DFT results

At the r2SCAN meta-GGA level, an interstitial phosphorus atom in AlRh (Pm-3m) (under 1 bar each of PH3 and H2, if no compound forms) (remark: not checked against measurements; the small cell strains the interstitial, raising its energy) shows a log10 of the phosphorus solubility (atoms per host atom) at 100 °C of -77.4, a log10 of the phosphorus solubility (atoms per host atom) at 400 °C of -42.4 and a log10 of the phosphorus solubility (atoms per host atom) at 800 °C of -26.0.

At the r2SCAN on rescaled RPBE geometries level, an interstitial phosphorus atom in Co (Fm-3m) (ferromagnetic, under 1 bar of P2, if no compound forms) (remark: not checked against measurements; this functional tends to overestimate metals' moments) shows a log10 of the phosphorus solubility (atoms per host atom) at 100 °C of -28.2, a log10 of the phosphorus solubility (atoms per host atom) at 400 °C of -17.5 and a log10 of the phosphorus solubility (atoms per host atom) at 800 °C of -12.4.